First-principles data

Compound; Symmetry; Case; Method; Result
4H-SiC; P63mc, No. 186; Se_C, 4H polytype, charge +1, spin 1/2, on the hexagonal site of C, about Cs symmetry, nucleus: Si with 4 C at 1.88 to 1.90 Å, 2.68 Å from the atom with the most spin; PBEsol on HSE06 geometries; site spin magnetisation (Voronoi-cell integration) 0.048 electrons
monoclinic HfO2; P21/c; Y on Hf's site next to interstitial Cu, charge +1, spin 1/2, about C1 symmetry, nucleus: Hf with 7 O at 2.05 to 2.20 Å and 1 Cu at 2.55 Å, 2.55 Å from the atom with the most spin; HSE06; "site spin magnetisation (Voronoi-cell integration) -0.005 electrons; d-orbital spin population in the atom's PAW sphere -0.004 electrons"